crystal, symmetry, method, result
RbBiSb, C2/m, r2SCAN meta-GGA, theoretical smallest direct gap 0.71 eV
Na₂AlNbO₅, Cc, r2SCAN meta-GGA, ρ_calc 3.77 g/cm³; E_hull (compound itself excluded from the hull) 19 meV/atom; cohesive energy 5.69 eV/atom